Computed values

The O atom (of those within 4 Å) whose 1s level changes most at an O vacancy (charge 0) in amorphous oxide of Ga and Zn in the atomic ratio 2:1 was studied in r2SCAN with a full core hole (remark: such values missed their lab check; a learned potential made the glass; some sites include a lasting rearrangement of the glass), where its site-averaged O K-edge XANES centroid for O coordinated by 3 Ga (13 sites, range 528–548 eV, broadening 1 eV, aligned to the experimental ZnO peak) equals 538.78 eV, its E$_{centroid}$ (O K-edge XAS, 528–548 eV, 1 eV broadening, calibrated to expt. ZnO peak, avg. of the 3 sites bonded to 1 Ga + 3 Zn) equals 538.47 eV, its chemical shift of the O K-edge NEXAFS onset from the same atom's defect-free value, mean across 32 sites equals -0.33 eV, its minimum signed shift among 32 sites of the O K-edge NEXAFS onset from that of the same atom in the defect-free cell equals -1.07 eV, its ΔE$_{onset}$ (O K-edge XAS, same atom with defect minus without, max over 32 sites) equals 0.56 eV and its 1σ spread in the O K-edge onset shift across 32 sites equals 0.42 eV.

Within LAK with a full core hole on r2SCAN geometries, the O atom (of those within 4 Å) whose 1s level changes most at an O vacancy (charge +2) in amorphous In-Ga-Zn oxide (In:Ga:Zn = 10:1:1) (remark: such values missed their lab check; a learned potential made the glass; some sites aren't minima in HSE06; some sites include a lasting rearrangement of the glass) is found to have a 3-site mean of the normalised first moment M$_1$/M$_0$ of the O K-edge XAS for absorbers bonded to 2 In, 1 Ga and 1 Zn (528–548 eV integration window, 1 eV broadening, calibrated against the measured ZnO peak) of 538.26 eV, a site-averaged O K-edge XANES centroid for O coordinated by 3 In (6 sites, range 528–548 eV, broadening 1 eV, aligned to the experimental ZnO peak) of 538.42 eV, an E$_{centroid}$ (O K-edge XAS, 528–548 eV, 1 eV broadening, calibrated to expt. ZnO peak, avg. of the 8 sites bonded to 3 In + 1 Zn) of 538.01 eV, a site-averaged O K-edge XANES centroid for O coordinated by 4 In (10 sites, range 528–548 eV, broadening 1 eV, aligned to the experimental ZnO peak) of 538.10 eV, a chemical shift of the O K-edge NEXAFS onset from the same atom's defect-free value, mean across 33 sites of -0.25 eV and a minimum signed shift among 33 sites of the O K-edge NEXAFS onset from that of the same atom in the defect-free cell of -1.20 eV.

Within r2SCAN with a full core hole, a random O atom in amorphous In-Ga-Zn-O (In:Ga:Zn = 4:1:1) (without defects) (remark: such values missed their lab check; a learned potential made the glass) is found to have an E$_{centroid}$ (O K-edge XAS, 528–548 eV, 1 eV broadening, calibrated to expt. ZnO peak, avg. of the 3 sites bonded to 2 In + 2 Zn) of 538.36 eV, a site-averaged O K-edge XANES centroid for O coordinated by 3 In (6 sites, range 528–548 eV, broadening 1 eV, aligned to the experimental ZnO peak) of 538.09 eV, an E$_{centroid}$ (O K-edge XAS, 528–548 eV, 1 eV broadening, calibrated to expt. ZnO peak, avg. of the 4 sites bonded to 3 In + 1 Ga) of 538.49 eV, an E$_{centroid}$ (O K-edge XAS, 528–548 eV, 1 eV broadening, calibrated to expt. ZnO peak, avg. of the 12 sites bonded to 3 In + 1 Zn) of 538.25 eV, a site-averaged O K-edge XANES centroid for O coordinated by 4 In (8 sites, range 528–548 eV, broadening 1 eV, aligned to the experimental ZnO peak) of 538.12 eV and a 3-site mean of the normalised first moment M$_1$/M$_0$ of the O K-edge XAS for absorbers bonded to 1 In, 1 Ga and 1 Zn (528–548 eV integration window, 1 eV broadening, calibrated against the measured ZnO peak) of 538.66 eV.